Calculated properties

Compound	Space group	Case	Functional	Remark	Result
tetragonal CaRh₂Al₉	I4₁/amd	-	r2SCAN	-	width of the photon-energy range with hyperbolic dispersion 0.00 eV; mean imaginary part of the interband dielectric function from 800 to 2500 nm 45
Pd8InP2	C2/m	-	r2SCAN	metallic, and in good metals electrons carry most of the heat	K/μ 4.36; compressional wave velocity 4.59 km/s; shear wave velocity 1.92 km/s; average elastic wave velocity vm 2.18 km/s; Debye temperature θD 261 K; amorphous limit of the lattice thermal conductivity 0.76 W m⁻¹ K⁻¹
Nb₄SiC₃ MAX phase	-	-	r2SCAN	-	σ_abs/V for a small spherical nanoparticle in water at λ = 400–700 nm 13 μm²/μm³; σ_abs/V for a small spherical nanoparticle in water at λ = 700–1350 nm 4.2 μm²/μm³
tetragonal Zr₂FePtBi₂	I-42d	57Fe Mössbauer spectrum	r2SCAN	-	Fe Mössbauer isomer shift with respect to α-iron 0.28 mm/s; Fe quadrupole splitting 0.07 mm/s; principal component of the electric field gradient at the iron site 0.43 ×10²¹ V/m²; EFG asymmetry parameter η at the Fe site 0.00
rhombohedral Rb₂MgZnCl₆	R-3m	-	r²SCAN+rVV10	-	me* 0.56 m_0
orthorhombic Y₇GaS₅	Cmcm	-	r2SCAN	-	density of electronic states at εF 0.52 per eV per atom
tetragonal Hf₃Fe₂Ru	P4/mmm	-	r2SCAN	-	Re(ε) at 633 nm 9.3; imaginary part of the dielectric function at 633 nm 19
monoclinic Tl₃Pr₂TbS₆	C2/m	-	r²SCAN+rVV10	-	energy spacing of the two uppermost valence bands 1.07 eV
tetragonal Hf₃Se	I-4	-	r2SCAN	-	nearest-neighbour bond length d(Hf–Se) 2.72 Å
BiMg2O4	C2/m	-	r2SCAN	-	σ_abs/V for a small spherical nanoparticle in water at λ = 400–700 nm 4.9 μm²/μm³; σ_abs/V for a small spherical nanoparticle in water at λ = 700–1350 nm 7.5 μm²/μm³
orthorhombic KGdTe₂O₈	Cmcm	-	r2SCAN	-	ΔE_hull 0.0 meV/atom; atomisation energy per atom 4.51 eV atom⁻¹; crystallographic density Dx 5.97 g/cc; ΔEf with SOC -1.824 eV atom⁻¹
beta-V₃S	-	-	r2SCAN	-	σ_abs/V for a small spherical nanoparticle in water at λ = 400–700 nm 11 μm²/μm³; σ_abs/V for a small spherical nanoparticle in water at λ = 700–1350 nm 3.7 μm²/μm³